Calculated properties

wurtzite aluminum nitride (P6$_{3}$mc), nearest-neighbor V$_\text{Al}$–B$_\text{Al}$ pair, charge -1, spin 1, about C1 symmetry, nucleus: Al with 4 N at 1.87 to 1.95 Å, 1.95 Å from the atom with the most spin by HSE06 (remark: the isotropic part lacks core polarization) -> principal ²⁷Al hyperfine coupling of smallest magnitude -11.8 MHz, intermediate-magnitude principal value of the ²⁷Al hyperfine tensor -13.0 MHz, largest-magnitude principal value of the ²⁷Al hyperfine tensor -13.0 MHz
α-alumina (R$\bar{3}$c), nearest-neighbor N$_\text{O}$–Cl$_\text{O}$ pair, charge +1, spin 1/2, about C1 symmetry, nucleus: Al with 5 O at 1.87 to 1.99 Å and 1 N at 1.93 Å, 1.93 Å from the atom with the most spin by HSE06 (remark: the isotropic part lacks core polarization) -> principal ²⁷Al hyperfine coupling of smallest magnitude -16.3 MHz, intermediate-magnitude principal value of the ²⁷Al hyperfine tensor -20.0 MHz, largest-magnitude principal value of the ²⁷Al hyperfine tensor -20.3 MHz